Crystal & Symmetry & System & Theory & Result \\
\hline
Bi3SbV4O16 & P2 & +0.8% biaxial strain in the (100) plane & r2SCAN & longest V–X distance (X = first-shell neighbor) 1.813 Å; lattice strain Δd/d0 of the (100) planes -0.597 % \\
V11Mo & Immm & +0.75% uniaxial strain along [010] & r2SCAN & longest V–X distance (X = first-shell neighbor) 3.040 Å; mean ε_trans -0.249 % \\